r2SCAN+SOC predicts that In3Te in R-3m, rhombohedral has an E_form of -0.17 eV atom⁻¹.

rVV10 gives V2TiMoS8 in Pmm2, orthorhombic an E_form of -1.03 eV atom⁻¹.

OFR2 predicts that InAl4As2Sb3 in R3m, rhombohedral (remark: doubtful: it includes the strain energy of another functional's geometry) has an E_form of -0.28 eV atom⁻¹.

HSE06 gives Rh4Bi3PS4 in R3 an E_form of -0.61 eV atom⁻¹.

HSE06 gives Fe6Co in R-3m (remark: doubtful: it includes the strain energy of another functional's geometry) an E_form of -0.04 eV atom⁻¹.

PET-OMAD-S (machine-learned potential) predicts that AuSbTe in C2/c (remark: doubtful: it relaxed to a cell whose proportions differ from the given one's by over 8%) has an E_form of -0.10 eV atom⁻¹.

PBEsol predicts that La3NiCu3 in C2/m, monoclinic has an E_form of -0.18 eV atom⁻¹.

LDA predicts that Zn5Cd3Hg2Se2Te8 in Pm, monoclinic (remark: doubtful: it includes the strain energy of another functional's geometry) has an E_form of -0.34 eV atom⁻¹.